ScZr6In(101) (P4/mmm, No. 123) (half a plane of ZrIn termination above 2 Zr) was studied in r2SCAN, where its tensile surface stress averaged over directions equals 1.3 N/m.
The (100) surface of TlBi2Cl7 (P-1) (ending in Cl over Tl and Cl, from the bulk band edges) was studied in r2SCAN+rVV10, where its ionization potential equals 7.05 eV.
Within HSE06, N vacancy in ZnAl2GeN4 (I-42m) is found to have a transition level above valence band (0/-1) of 3.89 eV and a transition level below conduction band (0/-1) of 0.33 eV.
A H interstitial in KH3Se2O8 (P2_1/c, No. 14) (in equilibrium with the competing phases the host would decompose into) was studied in r2SCAN with HSE06 band edges, where its formation energy with Fermi level at valence band top (charge +1) equals -1.78 eV, its formation energy with Fermi level at valence band top (charge 0) equals 0.69 eV and its formation energy with Fermi level at valence band top (charge -1) equals 3.63 eV.
A Gd-on-Mg substitution in ordered MgSe0.5S0.5 (P3m1, No. 156) (Wyckoff position 1a (0, 0, 0)) was studied in r2SCAN with HSE06 band edges (remark: further charges may be stable), where its emission width at 300 K (hole capture at charge 0) equals 0.37 eV.
GeSiS3(010) (P2_1/c, No. 14) (S termination above Ge) was studied in r2SCAN+rVV10, where its outer atoms move out from slab middle (S) equals -0.06 Å.
A dilute solid solution of sulfur in rock-salt ErP was studied in r2SCAN (remark: it replaces P; with a chemical potential of -3.74 eV for the replaced atom), where its heat of solution from its element equals -5.43 eV.
Within r2SCAN with HSE06 band edges, F on O's site in SrBiO2Br (Cmcm) (remark: further charges may be stable) is found to have a unpaired electrons (charge +1) of 0.00, a unpaired electrons (charge 0) of 1 and a unpaired electrons (charge -1) of 0.00.